Computed values

formula  case  theory  remark  d_min(Ta–N) [Å]  average change in the vectors between bonded atoms far from any dopant [Å]
m-HfO2 (001) slab in vacuum (P21/c, 6 cation layers)  2×1 cell, bare, 1 Ta on Hf sites and 1 N on O sites per 53 Å² cell, dopants in the outermost cation layer  r²SCAN+rVV10  not checked against measurements  2.00  0.01